DFT results

With HSE06 on r2SCAN geometries, we obtain for a Zn atom (bonded to 4 O; 3.23 Å from the defect) at an O vacancy (charge 0; the missing O was bonded to 1 In, 1 Ga and 2 Zn; nearest metals Ga at 1.8 Å, In at 2.3 Å, Zn at 2.5 Å, Zn at 2.5 Å and Zn at 3.2 Å) in amorphous InGaZnO4 (remark: such values missed their lab check; a learned potential made the glass) a zinc-67 quadrupolar coupling C_Q of -17.0 MHz.